Computed values

Q: What does LAK on r2SCAN geometries give for a Zn atom (bonded to 5 O; 3.84 Å from the defect) at an O vacancy with one H 2.3 Å away (charge -1; as H on metal; the missing O was bonded to 1 Ga and 3 Zn; the metals nearest to the vacant site are Ga at 1.5 Å, Zn at 1.7 Å, Zn at 1.7 Å, Zn at 2.6 Å and In at 3.4 Å) in amorphous mixed oxide of indium, gallium and zinc in the atomic proportions 1:3:6 (remark: such values missed their lab check; a learned potential made the glass; metals trap two of the electrons, and in HSE06 such forms are almost never as stable as charge +1)?
A: The quadrupole coupling C_Q of ⁶⁷Zn is -7.0 MHz.

Task: estimate the r²SCAN result for a Zn atom (bonded to 3 O; to 4 O without the defect; 3.38 Å from the defect) at an O vacancy holding two H (charge +2; as one H on metal and a hydroxyl; the missing O was bonded to 4 Zn; nearest metals Zn at 1.9 Å, Zn at 1.9 Å, Zn at 2.1 Å, Zn at 3.2 Å and Zn at 3.4 Å) in non-crystalline In-Zn oxide of metal composition In:Zn = 1:3 (remark: such values missed their lab check; a learned potential made the glass).
Answer: quadrupole coupling C_Q of ⁶⁷Zn 54.0 MHz and field-gradient asymmetry η 0.33

Task: estimate the LAK on r2SCAN geometries result for a Zn atom (bonded to 4 O; 3.51 Å from the defect) at an O vacancy holding one H (charge +1; as H on metal; the missing O was bonded to 1 Ga and 3 Zn; nearest metals Ga at 1.8 Å, Zn at 2.0 Å, Zn at 2.3 Å, Zn at 3.1 Å and Ga at 3.4 Å) in non-crystalline Ga-Zn oxide of metal composition Ga:Zn = 1:2 (remark: such values missed their lab check; a learned potential made the glass; includes a lasting rearrangement of the glass).
Answer: quadrupole coupling C_Q of ⁶⁷Zn -27.2 MHz

Task: estimate the r²SCAN result for a Zn atom (bonded to 4 O; 3.39 Å from the defect) at an O vacancy with one H 2.5 Å away (charge -1; as H on metal; the missing O was bonded to 1 In and 3 Zn; the metals nearest to the vacant site are In at 1.6 Å, Zn at 1.8 Å, Zn at 1.8 Å, Zn at 2.1 Å and In at 3.4 Å) in non-crystalline In-Zn oxide of metal composition In:Zn = 1:2 (remark: such values missed their lab check; a learned potential made the glass; it may ionize in a larger cell; metals trap two of the electrons, and in HSE06 such forms are almost never as stable as charge +1).
Answer: quadrupole coupling C_Q of ⁶⁷Zn -10.2 MHz and field-gradient asymmetry η 0.86

Q: What does HSE06 on r2SCAN geometries give for a Zn atom (bonded to 4 O; to 5 O without the defect; 3.63 Å from the defect) at interstitial H (charge +1; as a hydroxyl; nearest metals Zn at 2.4 Å, In at 2.6 Å, Zn at 2.8 Å, Ga at 3.2 Å and Ga at 3.4 Å) in amorphous mixed oxide of indium, gallium and zinc in the atomic proportions 3:2:1 (remark: such values missed their lab check; a learned potential made the glass; the sign means little, as η is near 1)?
A: The quadrupole coupling C_Q of ⁶⁷Zn is -16.6 MHz.

Q: What does r²SCAN give for a Zn atom (bonded to 3 O; to 4 O without the defect; 2.25 Å from the defect) at an O vacancy (charge +2; the missing O was bonded to 4 Zn; nearest metals Zn at 2.0 Å, Zn at 2.1 Å, Zn at 2.3 Å, Zn at 2.5 Å and Zn at 3.3 Å) in non-crystalline In-Zn oxide of metal composition In:Zn = 1:5 (remark: such values missed their lab check; a learned potential made the glass; includes a lasting rearrangement of the glass)?
A: The quadrupole coupling C_Q of ⁶⁷Zn is 48.7 MHz and the field-gradient asymmetry η is 0.58.

Q: What does HSE06 on r2SCAN geometries give for a Zn atom (bonded to 4 O; 2.68 Å from the defect) at interstitial H (charge -1; as a hydroxyl; nearest metals Zn at 2.4 Å, Ga at 2.4 Å, Zn at 2.4 Å, Zn at 2.7 Å and Ga at 3.1 Å) in amorphous mixed oxide of indium, gallium and zinc in the atomic proportions 2:1:3 (remark: such values missed their lab check; a learned potential made the glass; it may ionize in a larger cell; metals trap two of the electrons, and in HSE06 such forms are almost never as stable as charge +1)?
A: The quadrupole coupling C_Q of ⁶⁷Zn is -13.6 MHz.

Q: What does r²SCAN give for a Zn atom (bonded to 5 O at 1.94 to 2.16 Å) in non-crystalline Ga-Zn oxide of metal composition Ga:Zn = 1:1 (sample 8, generated by quenching, no defect introduced) (remark: such values missed their lab check; a learned potential made the glass)?
A: The quadrupole coupling C_Q of ⁶⁷Zn is 19.5 MHz and the field-gradient asymmetry η is 0.55.

Task: estimate the r²SCAN result for a Zn atom (bonded to 4 O; 2.81 Å from the defect) at an O vacancy holding one H (charge +1; as H on metal; the missing O was bonded to 1 In and 2 Zn; nearest metals Zn at 1.7 Å, Zn at 1.7 Å, Zn at 2.8 Å, In at 3.0 Å and In at 3.3 Å) in amorphous mixed oxide of indium, gallium and zinc in the atomic proportions 1:1:4 (remark: such values missed their lab check; a learned potential made the glass; includes a lasting rearrangement of the glass).
Answer: quadrupole coupling C_Q of ⁶⁷Zn -17.4 MHz and field-gradient asymmetry η 0.62

Task: estimate the LAK on r2SCAN geometries result for a Zn atom (bonded to 4 O; 3.67 Å from the defect) at an O vacancy with one H 2.5 Å away (charge -1; as H on metal; the missing O was bonded to 2 In, 1 Ga and 1 Zn; the metals nearest to the vacant site are In at 1.8 Å, In at 1.9 Å, Ga at 2.3 Å, Zn at 2.5 Å and Zn at 3.7 Å) in amorphous mixed oxide of indium, gallium and zinc in the atomic proportions 1:3:2 (remark: such values missed their lab check; a learned potential made the glass; metals trap two of the electrons, and in HSE06 such forms are almost never as stable as charge +1).
Answer: quadrupole coupling C_Q of ⁶⁷Zn 21.9 MHz

Task: estimate the r²SCAN result for a Zn atom (bonded to 5 O at 1.96 to 2.47 Å) in amorphous In-Ga-Zn oxide (In:Ga:Zn = 2:3:1) (defect-free, quenched sample 8) (remark: such values missed their lab check; a learned potential made the glass).
Answer: quadrupole coupling C_Q of ⁶⁷Zn -6.0 MHz and field-gradient asymmetry η 0.77

Task: estimate the r²SCAN result for a Zn atom (bonded to 5 O at 1.99 to 2.24 Å) in non-crystalline In-Zn oxide of metal composition In:Zn = 2:1 (sample 7, generated by quenching, no defect introduced) (remark: such values missed their lab check; a learned potential made the glass).
Answer: quadrupole coupling C_Q of ⁶⁷Zn 11.5 MHz and field-gradient asymmetry η 0.79

Task: estimate the LAK on r2SCAN geometries result for a Zn atom (neighbours O at 1.93, 2.01 and 2.02 Å; H at 1.65 Å; nearest metal Zn at 2.98 Å; 1.65 Å from the defect) at an O vacancy with one H 4.0 Å away (charge +1; as H on metal; the missing O was bonded to 1 In and 2 Zn; the metals nearest to the vacant site are Zn at 1.8 Å, In at 2.2 Å, Zn at 2.3 Å, In at 2.8 Å and Ga at 3.1 Å) in a-InGaZnO₄ (cooling rate 270 K/ps) (remark: such values missed their lab check; a learned potential made the glass; includes a lasting rearrangement of the glass).
Answer: quadrupole coupling C_Q of ⁶⁷Zn -13.7 MHz and field-gradient asymmetry η 0.69

Task: estimate the r²SCAN result for a Zn atom (bonded to 4 O; 3.35 Å from the defect) at an O vacancy holding two H (charge 0; as two H on metals; the missing O was bonded to 2 Ga and 1 Zn; nearest metals Ga at 1.8 Å, Zn at 2.0 Å, Ga at 2.8 Å, Zn at 3.2 Å and Zn at 3.3 Å) in non-crystalline Ga-Zn oxide of metal composition Ga:Zn = 1:5 (remark: such values missed their lab check; a learned potential made the glass; includes a lasting rearrangement of the glass).
Answer: quadrupole coupling C_Q of ⁶⁷Zn -19.0 MHz and field-gradient asymmetry η 0.32

Task: estimate the LAK on r2SCAN geometries result for a Zn atom (bonded to 4 O; 2.93 Å from the defect) at an O vacancy (charge +2; the missing O was bonded to 2 In and 2 Zn; nearest metals In at 2.0 Å, In at 2.2 Å, Zn at 2.6 Å, Zn at 2.9 Å and Zn at 3.1 Å) in amorphous mixed oxide of indium, gallium and zinc in the atomic proportions 3:1:1 (remark: such values missed their lab check; a learned potential made the glass; includes a lasting rearrangement of the glass).
Answer: quadrupole coupling C_Q of ⁶⁷Zn -29.7 MHz

Task: estimate the LAK on r2SCAN geometries result for a Zn atom (bonded to 4 O; 3.76 Å from the defect) at an O vacancy holding one H (charge +1; as H on metal; the missing O was bonded to 3 Ga; nearest metals Ga at 1.8 Å, Ga at 1.9 Å, Ga at 2.9 Å, Ga at 3.5 Å and Zn at 3.5 Å) in non-crystalline Ga-Zn oxide of metal composition Ga:Zn = 2:1 (remark: such values missed their lab check; a learned potential made the glass).
Answer: quadrupole coupling C_Q of ⁶⁷Zn -30.8 MHz